First-principles data

Si: silicon with 1 B and 1 P added, and 4 Si removed, structure 37e221
functional: PBEsol
energy referenced to the starting point: -0.30 eV